a single Au adatom on W(110); r2SCAN+rVV10; shortest adatom–W bond length at the saddle point of the hop with the lowest activation energy: 2.62 Å; Δz from the clean surface's topmost atom, at the saddle point of the hop with the lowest activation energy: 2.22 Å; Bader partial charge at the lowest-barrier hop's transition state: -0.50 e; magnitude of the Hirshfeld atomic spin population N↑ − N↓ of the adatom at the easiest hop's saddle point: 0.00 μB
(012) twin boundary of C54-type TiSi₂, conventional cell with a the shortest and c the longest edge; DFT-r2SCAN (remark: not checked against measurements); ideal work of separation: 2.82 J m⁻²
wurtzite polymorph of Al₀.₇₅Sc₀.₂₅N with 4.17 vacancies per 100 cation sites charge-balanced by 4.17 vacancies per 100 N sites, fully relaxed Al₃₄Sc₁₂N₄₆ supercell, one special quasi-random structure; DFT-PBEsol (remark: the same calculation in r2SCAN+rVV10 missed its lab check); high-frequency dielectric constant perpendicular to the c axis: 5.23; high-frequency dielectric constant parallel to the c axis: 5.45
V_O in amorphous In-Ga-Zn-O (In:Ga:Zn = 1:2:1 at. ratio), S3 (171-atom structural model); HISS + transition-state theory with r2SCAN prefactors (remark: a learned potential made the glass; not checked against measurements; the highest saddle's energy is only estimated; corrected for the glass's own relaxation); log₁₀(D / cm² s⁻¹) at 100 °C for E_F = E_CBM, including trapping at q = 0: -32.5; log₁₀(D / cm² s⁻¹) at 200 °C for E_F = E_CBM, including trapping at q = 0: -25.9; log₁₀(D / cm² s⁻¹) at 300 °C for E_F = E_CBM, including trapping at q = 0: -21.5; log₁₀(D / cm² s⁻¹) at 400 °C for E_F = E_CBM, including trapping at q = 0: -18.5
amorphous-phase InGaZnO₄, In atom (bonded to 5 O; to 6 O without the defect; 2.37 Å from the defect) at an O vacancy (charge 0; the missing O was bonded to 1 In and 3 Ga; nearest metals Ga at 1.8 Å, Ga at 2.3 Å, Ga at 2.3 Å, In at 2.4 Å and Ga at 3.6 Å); DFT-r2SCAN (remark: such values missed their lab check, which had only other elements; a learned potential made the glass; it may ionize in a larger cell; the sign means little, as η is near 1); ¹¹⁵In NQCC (C_Q): 159 MHz; electric field gradient asymmetry parameter: 0.99
Cu in Fm-3m, Ir on Cu's site at the top of the slip by 1/2[1-10] on (110); PBEsol on r2SCAN geometries (remark: not checked against measurements); E_seg at the site nearest the fault plane, negative for binding: 0.283 eV; ΔE_seg (most favorable site near the fault, negative = segregation favored): 0.004 eV
adsorbed SiHCl₂ on Mo(111); RPBE//rev-vdW-DF2 (remark: the same calculation in rev-vdW-DF2 missed its lab check; some starts fell apart, so it may be short-lived); formation energy (gas-phase references: HCl, SiH₄, H₂): -2.90 eV
α-quartz silica, interstitial potassium atom, lowest-energy configuration for each charge state; DFT-HSE06 (remark: depends on the cell's size; not checked against measurements); E_f(strained) − E_f(unstrained) for q = +1 at E_F = E_VBM, hydrostatic ΔV/V_0 = -1.5%: 91 meV; E_f(strained) − E_f(unstrained) for q = +1 at E_F = E_VBM, hydrostatic ΔV/V_0 = +1.5%: -77 meV; ΔE_form (-2% biaxial strain, (001) plane, q = +1, E_F at VBM): 286 meV; ΔE_form (+2% biaxial strain, (001) plane, q = +1, E_F at VBM): -202 meV; ΔE_form (-1% strain, uniaxial stress ∥ [100], q = +1, E_F at VBM, most stable orientation): 33 meV; ΔE_form (+1% strain, uniaxial stress ∥ [100], q = +1, E_F at VBM, most stable orientation): -60 meV